First-principles data

1. Ba2TaAs3 (No. 62): hybrid DFT (HSE06) theoretical bandgap energy 0.9 eV
2. Ba6La2Al3IrO15 (Cmc21): hybrid DFT (HSE06) theoretical bandgap energy 4.1 eV
3. Gd2TiO5 (No. 15): hybrid DFT (HSE06) theoretical bandgap energy 4.6 eV
4. Cd3BeO4 (No. 218): hybrid DFT (HSE06) theoretical bandgap energy 1.4 eV
5. NbTcTe (F-43m): hybrid DFT (HSE06) theoretical bandgap energy 0.6 eV
6. Cs4MgO3 (No. 2): hybrid DFT (HSE06) theoretical bandgap energy 2.6 eV
7. AlIrCl6 (C2/c): hybrid DFT (HSE06) theoretical bandgap energy 3.7 eV
8. TiGe3O8 (P3121): hybrid DFT (HSE06) theoretical bandgap energy 5.9 eV
9. Rb2Ag2HfTe4 (P42/mcm): hybrid DFT (HSE06) theoretical bandgap energy 2.2 eV
10. RuBe2H6 (No. 12): hybrid DFT (HSE06) theoretical bandgap energy 4.1 eV
11. BiVWO7 (No. 2): hybrid DFT (HSE06) theoretical bandgap energy 0.1 eV
12. Cu3Ga7Al4(NH3)4Se18 (No. 5): hybrid DFT (HSE06) theoretical bandgap energy 1.5 eV